DFT results

We ran rev-vdW-DF2 on the transition state for diffusion of Cl into the Si-terminated NbSi2(10-12) surface (1.0 Cl atoms/nm², between its most stable site on the surface and that up to 2.15 Å deep) and found that its Δr_max (host atoms) is 1.77 Å and its E_strain(host) is 5.65 eV.
We ran rev-vdW-DF2 on the TS geometry for migration of atomic hydrogen into Ru(10-10) (the most weakly bound atom of an adsorbed layer of 14.4 H atoms/nm² (10 per cell), with the others left on the surface, between its most stable site on the surface and that up to 2.15 Å deep) (remark: the saddle leads to a state with another adatom moved) and found that its largest H-induced displacement of a host atom (all H atoms in the cell combined) is 0.26 Å and its substrate deformation energy per supercell caused by all its H atoms is 0.56 eV.